Simulation summary

## ilmenite-type zinc metagermanate, Ta_Zn defect, site fraction 1/8
MS-PBEl results
remark: doubtful: it includes the strain energy of another functional's geometry
substitution energy: 0.8 eV

## CrMoNb6 [I4/mmm, No. 139], Sb_Cr defect, site fraction 1/4
vdW-DF2 results
remark: doubtful: it includes the strain energy of another functional's geometry
substitution energy: 0.5 eV

## chalcopyrite cadmium germanium phosphide [I-42d, No. 122], Cl_P defect, site fraction 1/16
MACE-MPA-0 (machine-learned potential) results
substitution energy: -0.3 eV

## K8Na3Tl13 [R-3m, No. 166], Cs_K defect (12-fold site), site fraction 1/8
r2SCAN+SOC results
substitution energy: 0.3 eV

## Ga2Al3P5 [C2], Cd substituting for Al (site 2 of 2), 1 in 9
DFT-HSE06 results
remark: doubtful: it includes the strain energy of another functional's geometry
substitution energy: 2.6 eV

## HfSeTe3Zr [Cm, No. 8], As_Te defect (site 2 of 3), site fraction 1/18
r2SCAN+D3(BJ) results
substitution energy: 0.8 eV

## potassium cadmium trichloride [Imma, No. 74], O_Cl defect (4-fold site), site fraction 1/18
DFT (LDA) results
remark: doubtful: it includes the strain energy of another functional's geometry
substitution energy: 2.3 eV

## Ag2AuIn [I-4m2, No. 119], Hg_In defect, site fraction 1/8
DFT-r2SCAN results
substitution energy: 0.4 eV

## As3In4Sb [P1, No. 1], Se_Sb defect, site fraction 1/4
r2SCAN+SOC results
remark: doubtful: it includes the strain energy of another functional's geometry
substitution energy: -0.3 eV

## AgCaLaMg [P4mm, No. 99], Li_Mg defect, site fraction 1/8
PET-MAD-S 1.6 (machine-learned potential) results
substitution energy: 0.2 eV

## hafnium germanate [P4/nbm, No. 125], Ti_Hf defect, site fraction 1/8
DFT-r2SCAN results
substitution energy: 2.5 eV

## trinickel boride [Cmcm, No. 63], Co_Ni defect (14-fold site), site fraction 1/18
DFT-PBEsol results
substitution energy: 0.3 eV

## Mn2Nb3Ru [P4/mmm, No. 123], Hf_Nb defect (next to 8 Mn and 6 Nb), site fraction 1/12
DFT-HSE06 results
substitution energy: -0.5 eV

## Al2MgO6Ti [R3, No. 146], P_O defect (site 1 of 2), site fraction 1/24
DFT-r2SCAN results
substitution energy: 9.0 eV

## L12 TaCo3 [Pm-3m], Be substituting for Co, 1 in 24
SevenNet-0 (machine-learned potential) results
substitution energy: 0.2 eV

## S7SeSn2Ta2 [P3m1, No. 156], As_S defect (site 1 of 7), site fraction 1/28
optB88-vdW results
remark: doubtful: it includes the strain energy of another functional's geometry
substitution energy: 1.8 eV